DFT results

When YRuGa (space group P-62m) is calculated with PET-OMat-S (machine-learned potential), the elastic constant C44 is 56.72 GPa, the Poisson's ratio (Hill average) is 0.334, the longitudinal speed of sound in a polycrystal is 4.694 km/s, the transverse speed of sound in a polycrystal is 2.346 km/s and the elastic Debye temperature is 294.8 K. We ran PET-OMat-S (machine-learned potential) on Sc3Y2Al2N7 (space group R-3m) and found that its elastic constant C44 is 112.5 GPa, its Poisson's ratio (Hill average) is 0.247, its longitudinal speed of sound in a polycrystal is 8.430 km/s, its transverse speed of sound in a polycrystal is 4.885 km/s and its elastic Debye temperature is 714.4 K. We ran SevenNet-0 (machine-learned potential) on ZnLaSn (space group I4/mmm) and found that its elastic constant C44 is 13.13 GPa, its Poisson's ratio (Hill average) is 0.346, its longitudinal speed of sound in a polycrystal is 3.392 km/s, its transverse speed of sound in a polycrystal is 1.647 km/s and its elastic Debye temperature is 184.2 K. When KIrS2 (space group R3m) is calculated with PET-OMAD-S (machine-learned potential), the elastic constant C44 is 29.77 GPa, the Poisson's ratio (Hill average) is 0.279, the longitudinal speed of sound in a polycrystal is 4.496 km/s, the transverse speed of sound in a polycrystal is 2.490 km/s and the elastic Debye temperature is 305.7 K. When BaMgAg (space group I4/mmm) is calculated with PET-MAD-S 1.6 (machine-learned potential), the elastic constant C44 is 16.93 GPa, the Poisson's ratio (Hill average) is 0.301, the longitudinal speed of sound in a polycrystal is 3.009 km/s, the transverse speed of sound in a polycrystal is 1.606 km/s and the elastic Debye temperature is 169.8 K. We ran GFN1-xTB (tight binding) on Be3CdSeTe3 (space group R3m) and found that its elastic constant C44 is 27.47 GPa, its Poisson's ratio (Hill average) is 0.278, its longitudinal speed of sound in a polycrystal is 4.696 km/s, its transverse speed of sound in a polycrystal is 2.605 km/s and its elastic Debye temperature is 302.6 K. When TiNi6P4 (space group P-6m2) is calculated with SevenNet-l3i5 (machine-learned potential), the elastic constant C44 is 46.54 GPa, the Poisson's ratio (Hill average) is 0.392, the longitudinal speed of sound in a polycrystal is 6.299 km/s, the transverse speed of sound in a polycrystal is 2.655 km/s and the elastic Debye temperature is 393.9 K. We ran PET-OMat-S (machine-learned potential) on W5AlN6 (space group P3m1) and found that its elastic constant C44 is 65.31 GPa, its Poisson's ratio (Hill average) is 0.361, its longitudinal speed of sound in a polycrystal is 5.652 km/s, its transverse speed of sound in a polycrystal is 2.632 km/s and its elastic Debye temperature is 388.8 K. We ran SevenNet-l3i5 (machine-learned potential) on CsRbLi2S2 (space group P4mm) and found that its elastic constant C44 is 11.85 GPa, its Poisson's ratio (Hill average) is 0.242, its longitudinal speed of sound in a polycrystal is 3.421 km/s, its transverse speed of sound in a polycrystal is 1.996 km/s and its elastic Debye temperature is 223.4 K. When LaGaO2S (space group P4mm) is calculated with SevenNet-l3i5+D3(BJ) (machine-learned potential), the elastic constant C44 is 32.74 GPa, the Poisson's ratio (Hill average) is 0.304, the longitudinal speed of sound in a polycrystal is 5.241 km/s, the transverse speed of sound in a polycrystal is 2.782 km/s and the elastic Debye temperature is 362.1 K. We ran SevenNet-l3i5 (machine-learned potential) on Ti4W (space group I4/m) and found that its elastic constant C44 is 23.38 GPa, its Poisson's ratio (Hill average) is 0.422, its longitudinal speed of sound in a polycrystal is 4.821 km/s, its transverse speed of sound in a polycrystal is 1.772 km/s and its elastic Debye temperature is 235.0 K. When RbBiSTe (space group R3m) is calculated with PET-OMat-S+D3(BJ) (machine-learned potential), the elastic constant C44 is 22.22 GPa, the Poisson's ratio (Hill average) is 0.264, the longitudinal speed of sound in a polycrystal is 3.169 km/s, the transverse speed of sound in a polycrystal is 1.796 km/s and the elastic Debye temperature is 185.7 K.